Computed values

In-Ga-Zn oxide (amorphous, 1:3:2 metal atomic ratio), In atom (neighbours O at 2.10, 2.12, 2.15 and 2.21 Å; H at 1.80 Å; nearest metal Zn at 3.03 Å; 1.8 Å from the defect) at an O vacancy with one H 2.4 Å away (charge 0; as H on metal; the missing O was bonded to 2 In, 1 Ga and 1 Zn; the metals nearest to the vacant site are In at 2.0 Å, In at 2.1 Å, Ga at 2.2 Å, Zn at 2.5 Å and Zn at 3.6 Å)
functional: r²SCAN
remark: not checked against measurements; a learned potential made the glass; this method's Ga and In couplings were 30 to 70% too small in two measured radicals; the isotropic part lacks core polarization; this form is never the stable one in HSE06
isotropic part of the ¹¹⁵In hyperfine tensor: 88.0 MHz
smallest-magnitude principal value of the ¹¹⁵In hyperfine tensor: 80.0 MHz
middle eigenvalue of the In-115 hyperfine matrix (ordered by magnitude): 81.0 MHz
largest-magnitude principal value of the ¹¹⁵In hyperfine tensor: 103 MHz

amorphous In-Ga-Zn oxide (In:Ga:Zn = 1:3:6), In atom (neighbours O at 2.10, 2.10, 2.11, 2.28 and 2.32 Å; nearest metal Zn at 3.11 Å; 4.26 Å from the defect) at an O vacancy holding one H (charge 0; as H on metal; the missing O was bonded to 1 In, 2 Ga and 1 Zn; nearest metals Zn at 1.7 Å, Ga at 1.9 Å, Ga at 2.3 Å, In at 2.7 Å and Ga at 3.2 Å)
functional: HSE06 on r²SCAN geometries
remark: not checked against measurements; a learned potential made the glass; it may ionize in a larger cell; this method's Ga and In couplings were 30 to 70% too small in two measured radicals; the isotropic part lacks core polarization; this form is never the stable one in HSE06
isotropic part of the ¹¹⁵In hyperfine tensor: 299 MHz
smallest-magnitude principal value of the ¹¹⁵In hyperfine tensor: 295 MHz
middle eigenvalue of the In-115 hyperfine matrix (ordered by magnitude): 295 MHz
largest-magnitude principal value of the ¹¹⁵In hyperfine tensor: 307 MHz

amorphous In-Ga-Zn oxide (In:Ga:Zn = 1:1:2), In atom (neighbours O at 2.08, 2.08, 2.21, 2.24, 2.32 and 2.45 Å; nearest metal Zn at 2.96 Å; 7.18 Å from the defect) at an O vacancy holding one H (charge 0; as H on metal; the missing O was bonded to 2 Ga and 1 Zn; nearest metals Ga at 1.5 Å, Zn at 2.0 Å, In at 3.0 Å, Zn at 3.2 Å and Zn at 3.3 Å)
functional: r²SCAN
remark: not checked against measurements; a learned potential made the glass; this method's Ga and In couplings were 30 to 70% too small in two measured radicals; the isotropic part lacks core polarization; this form is never the stable one in HSE06
isotropic part of the ¹¹⁵In hyperfine tensor: 66.0 MHz
smallest-magnitude principal value of the ¹¹⁵In hyperfine tensor: 64.0 MHz
middle eigenvalue of the In-115 hyperfine matrix (ordered by magnitude): 64.2 MHz
largest-magnitude principal value of the ¹¹⁵In hyperfine tensor: 69.9 MHz

amorphous In-Ga-Zn oxide (In:Ga:Zn = 1:4:1), In atom (neighbours O at 2.01, 2.05, 2.07 and 2.08 Å; nearest metal Ga at 3.16 Å; 3.41 Å from the defect) at an O vacancy holding one H (charge 0; as H on metal; the missing O was bonded to 3 Ga; nearest metals Ga at 1.8 Å, Ga at 2.1 Å, Ga at 2.3 Å, Zn at 2.8 Å and Ga at 3.1 Å)
functional: HSE06 on r²SCAN geometries
remark: not checked against measurements; a learned potential made the glass; this method's Ga and In couplings were 30 to 70% too small in two measured radicals; the isotropic part lacks core polarization; this form is never the stable one in HSE06
isotropic part of the ¹¹⁵In hyperfine tensor: 115 MHz
smallest-magnitude principal value of the ¹¹⁵In hyperfine tensor: 113 MHz
middle eigenvalue of the In-115 hyperfine matrix (ordered by magnitude): 113 MHz
largest-magnitude principal value of the ¹¹⁵In hyperfine tensor: 119 MHz

a-InGaO (In:Ga = 1:2), metal with the most spin at an O vacancy holding one H (charge 0; with one electron trapped on metals)
functional: HSE06 on r²SCAN geometries
remark: not checked against measurements; a learned potential made the glass; this method's Ga and In couplings were 30 to 70% too small in two measured radicals; the isotropic part lacks core polarization; such forms are almost never the stable ones; some sites may ionize in a larger cell
isotropic ¹¹⁵In hyperfine coupling, mean over 8 sites where that is In: 5668 MHz
¹¹⁵In isotropic hyperfine parameter a<sub>iso</sub> (lower end of the range over 8 sites where that metal is In): 2667 MHz
maximum ¹¹⁵In a<sub>iso</sub> across the 8 sites where that metal is indium: 9128 MHz
scatter (1σ) of the isotropic ¹¹⁵In hyperfine coupling over 8 sites where that is In: 2351 MHz

amorphous In-Ga oxide (In:Ga = 1:1), In atom (neighbours O at 2.15, 2.15, 2.16, 2.19, 2.25 and 2.27 Å; nearest metal Ga at 3.24 Å; 3.62 Å from the defect) at an O vacancy with one H 3.4 Å away (charge 0; as H on metal; the missing O was bonded to 3 In and 1 Ga; the metals nearest to the vacant site are In at 1.6 Å, Ga at 2.2 Å, In at 2.3 Å, In at 3.3 Å and Ga at 3.6 Å)
functional: LAK on r²SCAN geometries
remark: not checked against measurements; a learned potential made the glass; the isotropic part lacks core polarization; this form is never the stable one in HSE06
isotropic part of the ¹¹⁵In hyperfine tensor: 31.5 MHz
smallest-magnitude principal value of the ¹¹⁵In hyperfine tensor: 29.3 MHz
middle eigenvalue of the In-115 hyperfine matrix (ordered by magnitude): 29.4 MHz
largest-magnitude principal value of the ¹¹⁵In hyperfine tensor: 35.8 MHz

In-Ga-Zn oxide (amorphous, 2:1:1 metal atomic ratio), In atom (neighbours O at 2.08, 2.10, 2.18, 2.25, 2.30 and 2.55 Å; nearest metal Ga at 3.11 Å; 2.35 Å from the defect) at an O vacancy with one H 2.4 Å away (charge 0; as H on metal; the missing O was bonded to 1 In and 2 Ga; the metals nearest to the vacant site are In at 1.8 Å, In at 2.4 Å, Ga at 2.6 Å, Zn at 3.0 Å and Ga at 3.5 Å)
functional: HSE06 on r²SCAN geometries
remark: not checked against measurements; a learned potential made the glass; this method's Ga and In couplings were 30 to 70% too small in two measured radicals; the isotropic part lacks core polarization; this form is never the stable one in HSE06
isotropic part of the ¹¹⁵In hyperfine tensor: 5.8 MHz
smallest-magnitude principal value of the ¹¹⁵In hyperfine tensor: -1.8 MHz
middle eigenvalue of the In-115 hyperfine matrix (ordered by magnitude): -4.5 MHz
largest-magnitude principal value of the ¹¹⁵In hyperfine tensor: 23.7 MHz

In-Ga-Zn oxide (amorphous, 5:1:6 metal atomic ratio), metal with the most spin at an O vacancy holding one H (charge 0; with one electron trapped on metals)
functional: HSE06 on r²SCAN geometries
remark: not checked against measurements; a learned potential made the glass; this method's Ga and In couplings were 30 to 70% too small in two measured radicals; the isotropic part lacks core polarization; such forms are almost never the stable ones; most sites may ionize in a larger cell; some sites aren't minima in HSE06; some sites have a separate and much higher structure than the next lower charge's
isotropic ¹¹⁵In hyperfine coupling, mean over 9 sites where that is In: 4018 MHz
¹¹⁵In isotropic hyperfine parameter a<sub>iso</sub> (lower end of the range over 9 sites where that metal is In): 1974 MHz
maximum ¹¹⁵In a<sub>iso</sub> across the 9 sites where that metal is indium: 7521 MHz
scatter (1σ) of the isotropic ¹¹⁵In hyperfine coupling over 9 sites where that is In: 1723 MHz
⟨A<sub>iso</sub>⟩ for ¹¹⁵In over the 3 sites bonded to 3 O: 3791 MHz
⟨A<sub>iso</sub>⟩ for ¹¹⁵In over the 4 sites bonded to 4 O: 2983 MHz

In<sub>2</sub>O<sub>3</sub> in the amorphous state, In atom (neighbours O at 2.06, 2.14, 2.26, 2.27, 2.32 and 2.40 Å; nearest metal In at 3.19 Å; 5.8 Å from the defect) at an O vacancy holding one H (charge 0; as H on metal; the missing O was bonded to 4 In; nearest metals In at 2.4 Å, In at 2.5 Å, In at 2.5 Å, In at 2.5 Å and In at 2.6 Å)
functional: r²SCAN
remark: not checked against measurements; a learned potential made the glass; it may ionize in a larger cell; this method's Ga and In couplings were 30 to 70% too small in two measured radicals; the isotropic part lacks core polarization; this form is never the stable one in HSE06
isotropic part of the ¹¹⁵In hyperfine tensor: 102 MHz
smallest-magnitude principal value of the ¹¹⁵In hyperfine tensor: 99.0 MHz
middle eigenvalue of the In-115 hyperfine matrix (ordered by magnitude): 100 MHz
largest-magnitude principal value of the ¹¹⁵In hyperfine tensor: 106 MHz

InGaZnO<sub>4</sub> quenched into the amorphous state at 270 K ps⁻¹, In atom (neighbours O at 2.02, 2.06, 2.12 and 2.13 Å; H at 2.06 Å; nearest metal Zn at 3.27 Å; 2.06 Å from the defect) at an O vacancy holding one H (charge 0; as H on metal; the missing O was bonded to 1 In, 1 Ga and 1 Zn; nearest metals Ga at 1.3 Å, Zn at 2.2 Å, In at 2.3 Å, In at 3.1 Å and Ga at 3.5 Å)
functional: LAK on r²SCAN geometries
remark: not checked against measurements; a learned potential made the glass; it may ionize in a larger cell; the isotropic part lacks core polarization; this form is never the stable one in HSE06
isotropic part of the ¹¹⁵In hyperfine tensor: 252 MHz
smallest-magnitude principal value of the ¹¹⁵In hyperfine tensor: 236 MHz
middle eigenvalue of the In-115 hyperfine matrix (ordered by magnitude): 237 MHz
largest-magnitude principal value of the ¹¹⁵In hyperfine tensor: 283 MHz

a-InGaO (In:Ga = 1:5), In atom (neighbours O at 2.07, 2.12, 2.13, 2.15 and 2.19 Å; nearest metal Ga at 3.05 Å; 4.55 Å from the defect) at an O vacancy (charge +1; the missing O was bonded to 3 Ga; nearest metals Ga at 1.9 Å, Ga at 2.0 Å, Ga at 2.4 Å, Ga at 2.9 Å and In at 3.7 Å)
functional: LAK on r²SCAN geometries
remark: not checked against measurements; a learned potential made the glass; the isotropic part lacks core polarization; this form is never the stable one in HSE06
isotropic part of the ¹¹⁵In hyperfine tensor: 46.7 MHz
smallest-magnitude principal value of the ¹¹⁵In hyperfine tensor: 44.7 MHz
middle eigenvalue of the In-115 hyperfine matrix (ordered by magnitude): 44.9 MHz
largest-magnitude principal value of the ¹¹⁵In hyperfine tensor: 50.6 MHz

In-Ga-Zn oxide (amorphous, 1:2:1 metal atomic ratio), In atom (neighbours O at 2.08, 2.10, 2.15, 2.20, 2.36 and 2.54 Å; nearest metal Ga at 3.06 Å; 4.1 Å from the defect) at an O vacancy holding one H (charge 0; as H on metal; the missing O was bonded to 1 In, 1 Ga and 1 Zn; nearest metals Zn at 1.7 Å, Ga at 2.0 Å, In at 2.6 Å, Ga at 3.1 Å and Ga at 3.3 Å)
functional: r²SCAN
remark: not checked against measurements; a learned potential made the glass; it may ionize in a larger cell; this method's Ga and In couplings were 30 to 70% too small in two measured radicals; the isotropic part lacks core polarization; this form is never the stable one in HSE06
isotropic part of the ¹¹⁵In hyperfine tensor: 83.3 MHz
smallest-magnitude principal value of the ¹¹⁵In hyperfine tensor: 82.6 MHz
middle eigenvalue of the In-115 hyperfine matrix (ordered by magnitude): 82.9 MHz
largest-magnitude principal value of the ¹¹⁵In hyperfine tensor: 84.4 MHz

amorphous In-Ga-Zn oxide (In:Ga:Zn = 2:1:2), In atom (neighbours O at 2.05, 2.08, 2.18 and 2.24 Å; H at 2.23 Å; nearest metal In at 3.13 Å; 1.89 Å from the defect) at an O vacancy with one H 3.6 Å away (charge 0; as H on metal; the missing O was bonded to 1 In, 1 Ga and 1 Zn; the metals nearest to the vacant site are In at 1.9 Å, In at 2.0 Å, In at 2.1 Å, In at 3.3 Å and In at 3.8 Å)
functional: LAK on r²SCAN geometries
remark: not checked against measurements; a learned potential made the glass; the isotropic part lacks core polarization; this form is never the stable one in HSE06
isotropic part of the ¹¹⁵In hyperfine tensor: 717 MHz
smallest-magnitude principal value of the ¹¹⁵In hyperfine tensor: 653 MHz
middle eigenvalue of the In-115 hyperfine matrix (ordered by magnitude): 665 MHz
largest-magnitude principal value of the ¹¹⁵In hyperfine tensor: 835 MHz

a-InZnO (In:Zn = 2:1), In atom (neighbours O at 2.08, 2.12, 2.12, 2.14, 2.21 and 2.54 Å; nearest metal Zn at 3.20 Å; 4.69 Å from the defect) at an O vacancy holding one H (charge 0; as H on metal; the missing O was bonded to 2 In and 1 Zn; nearest metals In at 2.1 Å, In at 2.2 Å, Zn at 2.8 Å, In at 3.5 Å and Zn at 3.7 Å)
functional: LAK on r²SCAN geometries
remark: not checked against measurements; a learned potential made the glass; it may ionize in a larger cell; the isotropic part lacks core polarization; this form is never the stable one in HSE06
isotropic part of the ¹¹⁵In hyperfine tensor: 62.4 MHz
smallest-magnitude principal value of the ¹¹⁵In hyperfine tensor: 60.4 MHz
middle eigenvalue of the In-115 hyperfine matrix (ordered by magnitude): 60.8 MHz
largest-magnitude principal value of the ¹¹⁵In hyperfine tensor: 66.1 MHz

In-Ga-Zn oxide (amorphous, 2:3:1 metal atomic ratio), In atom (neighbours O at 2.05, 2.07, 2.18 and 2.29 Å; nearest metal Zn at 3.18 Å; 2.23 Å from the defect) with the most spin in its sphere at an O vacancy with one H 3.4 Å away (charge 0; as H on metal; the missing O was bonded to 2 In and 2 Ga; the metals nearest to the vacant site are In at 2.2 Å, In at 2.3 Å, Zn at 2.4 Å, In at 2.7 Å and Ga at 3.2 Å)
functional: LAK on r²SCAN geometries
remark: not checked against measurements; a learned potential made the glass; the isotropic part lacks core polarization; this form is never the stable one in HSE06
isotropic part of the ¹¹⁵In hyperfine tensor: 2564 MHz
smallest-magnitude principal value of the ¹¹⁵In hyperfine tensor: 2503 MHz
middle eigenvalue of the In-115 hyperfine matrix (ordered by magnitude): 2508 MHz
largest-magnitude principal value of the ¹¹⁵In hyperfine tensor: 2681 MHz